| crystal | symmetry | system | method | remark | result |
|---|---|---|---|---|---|
| tetragonal Cu$_{3}$YBa$_{2}$O$_{6}$ | - | (101)-oriented surface, CuO termination above Ba, from the bulk band edges | r²SCAN | - | electron affinity χ 3.5 eV |
| MgCuLaS$_{3}$ | P2$_{1}$/m, #11 | (101)-oriented surface, S termination above Mg | r²SCAN | - | energy of filled surface states above the top of the valence band 0.45 eV; mean in-plane tensile surface stress -0.4 N/m |
| SmOBr | P4/nmm | - | HSE06 | 4f levels left out | calculated monolayer bandgap E$_{g}$ 6.04 eV |
| BeGeAs$_{2}$ | I-42d, #122 | nickel on the germanium site (NiGe) | r2SCAN with HSE06 band edges | - | number of unpaired electrons (q = 0) 2; number of unpaired electrons (q = -1) 3; number of unpaired electrons (q = -2) 2 |
| VCu$_{3}$TeS$_{3}$ | R3m, #160 | (0001)-oriented surface, V termination above Te, from the bulk band edges | r²SCAN | - | ionization potential (IP) 4.3 eV |
| alpha-quartz GeO2 | P3121 | N on O's site next to N on O's site | r²SCAN | - | minimum energy found with respect to the nearest pair for charge -2 and defect–defect distance 3.93 Å 0.01 eV |
| CuPS$_{3}$ | P4$_{2}$/mnm, #136 | (101)-oriented surface, S termination above Cu, from the bulk band edges | r²SCAN | - | ionization potential (IP) 5.4 eV |
| CoSc | Pm-3m, #221 | neutral scandium-site vacancy (VSc), in the scandium-rich limit | r²SCAN | ends as Co on Sc's site beside a vacancy of Co | defect formation energy without geometry optimisation 4.39 eV; total moment difference (final − initial) 1.2 μB |
| AuLaSrTe$_{2}$S | Cmcm, #63 | (011)-oriented surface, Au (out of AuTe) termination above Te (out of AuTe) and S, from the bulk band edges | HSE06 | - | electron affinity χ 4.1 eV |
| Sr3Al2Sn2 | Immm | (011) surface, ending in Sr over Sr and Sn | r²SCAN | - | work function φ 2.9 eV |
| SnCu$_{4}$Sc | F-43m, #216 | (110)-oriented surface, a half-occupied layer of Cu termination above ScCu$_{2}$Sn | r²SCAN | - | E$_{surf}$ 1.1 J m⁻² |
| CsPrS2 | R-3m | Pr vacancy | HSE06 | further charges may be stable; 4f levels left out | charge-state transition level (3+/+) referenced to the VBM 0.71 eV; charge-state transition level (3+/+) under the CBM 2.29 eV; charge-state transition level (+/-) referenced to the VBM 1.38 eV; charge-state transition level (+/-) under the CBM 1.62 eV; charge-state transition level (-/3-) referenced to the VBM 1.49 eV; charge-state transition level (-/3-) under the CBM 1.52 eV |